compound & space group & case & theory & remark & result \\
\hline
WTiO4 & No. 65 & under uniaxial strain of +4.5% in the [100] direction, other dimensions fixed & DFT (PBE) & - & mean distance to the nearest neighbour 2.029 Å; shortest distance from W to its first shell of neighbours 2.032 Å; longest distance from W to its first shell of neighbours 2.033 Å \\
CaMg9Co2 & No. 191 & under uniaxial strain of +1.6% in the [1-100] direction, other dimensions fixed & DFT (PBEsol) & - & mean distance to the nearest neighbour 2.727 Å; shortest distance from Mg to its first shell of neighbours 2.553 Å; longest distance from Mg to its first shell of neighbours 3.312 Å \\
RuPdZn2 & No. 25 & under biaxial strain of +1% in the (010) plane, other dimensions fixed & DFT-LDA & - & mean distance to the nearest neighbour 2.602 Å; shortest distance from Pd to its first shell of neighbours 2.618 Å; longest distance from Pd to its first shell of neighbours 2.803 Å \\
TaNbO5 & No. 25 & sheared by +3.6% between the [100] and [010] axes & DFT (PBEsol) & - & mean distance to the nearest neighbour 1.884 Å; shortest distance from Nb to its first shell of neighbours 1.800 Å; longest distance from Nb to its first shell of neighbours 2.195 Å \\
MgLa6Al & No. 123 & under uniaxial strain of +3% in the [001] direction, other dimensions fixed & DFT (PBEsol) & - & mean distance to the nearest neighbour 3.488 Å; shortest distance from Mg to its first shell of neighbours 3.501 Å; longest distance from Mg to its first shell of neighbours 3.625 Å \\
Sn2Si3 & R-3m & on the lattice of Ge2Si3 & DFT (PBEsol) & - & mean distance to the nearest neighbour 2.352 Å; mean distance from the Sn site to its 4 nearest neighbours 2.492 Å \\
L10 ZnPd & No. 123 & constrained to the FePd lattice & DFT (PBE) & - & mean distance to the nearest neighbour 2.689 Å; mean distance from the Zn site to its 12 nearest neighbours 2.698 Å \\
NbSiO4 & I41md & on the lattice of SiGeO4 & r2SCAN meta-GGA & - & mean distance to the nearest neighbour 1.729 Å; mean distance from the Nb site to its 6 nearest neighbours 1.948 Å \\
Ba3Cd3SiGe2 & R32 & on the lattice of Ba3Al3SiGe2 & DFT (PBE) & - & mean distance to the nearest neighbour 2.864 Å; mean distance from the Cd site to its 3 nearest neighbours 2.517 Å \\
PdAu2In3 & No. 156 & constrained to the NiAu2In3 lattice & DFT (PBEsol) & - & mean distance to the nearest neighbour 2.705 Å; mean distance from the Pd site to its 6 nearest neighbours 2.659 Å \\
Bi2SbTe3 & No. 164 & under biaxial strain of -2.4% in the (0001) plane, other dimensions fixed & r2SCAN meta-GGA & - & mean distance to the nearest neighbour 3.142 Å; shortest distance from Sb to its first shell of neighbours 3.119 Å; longest distance from Sb to its first shell of neighbours 3.119 Å \\
ordered BeSe0.75S0.25 & No. 215 & under biaxial strain of -3% in the (111) plane, other dimensions fixed & DFT (PBE) & - & mean distance to the nearest neighbour 2.131 Å; shortest distance from S to its first shell of neighbours 2.095 Å; longest distance from S to its first shell of neighbours 2.126 Å \\
PtCu2Al3 & No. 123 & sheared by +3.38% between the [001] and [100] axes & r2SCAN meta-GGA & - & mean distance to the nearest neighbour 2.568 Å; shortest distance from Pt to its first shell of neighbours 2.604 Å; longest distance from Pt to its first shell of neighbours 3.102 Å \\
In2Ga6Se5S3 & No. 156 & under uniaxial strain of +1.6% in the [11-20] direction, other dimensions fixed & PBE+D3(BJ) & - & mean distance to the nearest neighbour 2.474 Å; shortest distance from S to its first shell of neighbours 2.398 Å; longest distance from S to its first shell of neighbours 2.517 Å \\
Ba2SrTi3O9 & No. 25 & sheared by +4.5% between the [100] and [001] axes & DFT (PBE) & doubtful: the cells may differ in a second way, such as a distortion that only some of them made, so their differences needn't come from the stated change & mean distance to the nearest neighbour 2.053 Å; shortest distance from Sr to its first shell of neighbours 2.659 Å; longest distance from Sr to its first shell of neighbours 3.524 Å \\
NaAgCuF4 & Pc & +6.75% shear strain between [010] and [001] & DFT-LDA & - & mean distance to the nearest neighbour 1.992 Å; shortest distance from F to its first shell of neighbours 1.877 Å; longest distance from F to its first shell of neighbours 1.912 Å \\
AgNO2 & Imm2 & +2.4% uniaxial strain along [100], other dimensions held & r2SCAN+D3(BJ) & - & mean distance to the nearest neighbour 1.502 Å \\
Na3SrYSe4 & P-43m & on the lattice of Na3CaYSe4 & DFT (PBE) & - & mean distance to the nearest neighbour 2.809 Å; mean distance from the Sr site to its 4 nearest neighbours 2.936 Å \\
In5Ga3N8 & P-4 & +1% biaxial strain in the (001) plane, other dimensions held & DFT (PBE) & - & mean distance to the nearest neighbour 2.059 Å; shortest distance from In to its first shell of neighbours 2.177 Å; longest distance from In to its first shell of neighbours 2.203 Å \\
CoNi3O4 & No. 65 & under uniaxial strain of +3% in the [001] direction, other dimensions fixed & DFT (PBE) & - & mean distance to the nearest neighbour 2.104 Å; shortest distance from Co to its first shell of neighbours 2.096 Å; longest distance from Co to its first shell of neighbours 2.179 Å \\
niobium(IV) oxide & No. 136 & constrained to the VO2 lattice & DFT (PBEsol) & - & mean distance to the nearest neighbour 1.870 Å; mean distance from the Nb site to its 6 nearest neighbours 1.916 Å \\
YSc2Ga3N6 & Cm & on the lattice of YSc2In3N6 & DFT (PBEsol) & - & mean distance to the nearest neighbour 2.075 Å; mean distance from the Ga site to its 6 nearest neighbours 2.321 Å \\
Hf5ZrN6 & No. 187 & under biaxial strain of -3% in the (0001) plane, other dimensions fixed & r2SCAN meta-GGA & - & mean distance to the nearest neighbour 2.217 Å; shortest distance from N to its first shell of neighbours 2.208 Å; longest distance from N to its first shell of neighbours 2.248 Å \\
In4Al4P4Sb3As & No. 160 & under biaxial strain of +1% in the (0001) plane, other dimensions fixed & DFT (PBE) & - & mean distance to the nearest neighbour 2.505 Å; shortest distance from Sb to its first shell of neighbours 2.656 Å; longest distance from Sb to its first shell of neighbours 2.838 Å \\
TiNbSi4 & No. 22 & under biaxial strain of -3.6% in the (010) plane, other dimensions fixed & DFT (PBE) & - & mean distance to the nearest neighbour 2.464 Å; shortest distance from Si to its first shell of neighbours 2.445 Å; longest distance from Si to its first shell of neighbours 3.206 Å \\
SrAl2TiO6 & No. 123 & constrained to the SrAl2PbO6 lattice & r2SCAN meta-GGA & - & mean distance to the nearest neighbour 2.012 Å; mean distance from the Ti site to its 12 nearest neighbours 2.546 Å \\
ilmenite-type ZnGeO3 & R-3 & +2% uniaxial strain along [1-100], other dimensions held & DFT (PBE) & - & mean distance to the nearest neighbour 1.934 Å; shortest distance from O to its first shell of neighbours 1.903 Å; longest distance from O to its first shell of neighbours 2.040 Å \\
ZrPtSi & No. 216 & constrained to the TiPtSi lattice & DFT (PBE) & - & mean distance to the nearest neighbour 2.556 Å; mean distance from the Zr site to its 4 nearest neighbours 2.556 Å \\
PbZnO2 & Pmma & on the lattice of SnZnO2 & rev-vdW-DF2 & - & mean distance to the nearest neighbour 2.070 Å; mean distance from the Pb site to its 4 nearest neighbours 2.325 Å \\
Cd3SeTe2 & No. 21 & under biaxial strain of -4.5% in the (100) plane, other dimensions fixed & r2SCAN meta-GGA & - & mean distance to the nearest neighbour 2.697 Å; shortest distance from Se to its first shell of neighbours 2.638 Å; longest distance from Se to its first shell of neighbours 2.638 Å \\
FeCo4Ni3 & No. 156 & sheared by +5.4% between the [11-20] and [1-100] axes & DFT (PBEsol) & - & mean distance to the nearest neighbour 2.395 Å; shortest distance from Ni to its first shell of neighbours 2.395 Å; longest distance from Ni to its first shell of neighbours 2.509 Å \\
In2GaAl3N6 & No. 8 & sheared by +3% between the [100] and [010] axes & DFT (PBEsol) & - & mean distance to the nearest neighbour 1.938 Å; shortest distance from Ga to its first shell of neighbours 1.937 Å; longest distance from Ga to its first shell of neighbours 2.019 Å \\